Simulation summary

| Compound | Case | Theory | Remark | Result |
|---|---|---|---|---|
| SiH3N(C(CH3)(NCH3))(CH3) adsorbed on Co/Si-terminated CoSi(100) | - | r2SCAN+rVV10//rev-vdW-DF2 | the same calculation in rev-vdW-DF2 missed its lab check on binding energies; some starts fell apart, so it may be short-lived; the slab's lower magnetic state isn't used | ΔG_ads (harmonic approximation, 200 °C, 10 Pa) -1.45 eV; ΔG_ads (harmonic approximation, 300 °C, 10 Pa) -1.12 eV; ΔG_ads (harmonic approximation, 400 °C, 10 Pa) -0.79 eV |
| P21/c ZrO₂ with 6.25% of the cations replaced by La, charge-balanced by O vacancies at 1.56% site concentration | εxx = εyy = +3% referred to the polar phase's (001) plane, this phase's own lowest-energy orientation, one SQS realization, Zr₃₀La₂O₆₃ | DFT-PBEsol | not checked against measurements | mean static relative permittivity at constant strain 21.9; clamped out-of-plane static permittivity, with the long and twofold axes both in the film plane 24.2; ε∞ (mean) 5.23; smallest principal value of εr^S (static) 18.8; intermediate principal static dielectric constant (strain-clamped) 22.8; largest eigenvalue of the static dielectric tensor at fixed strain 24.2 |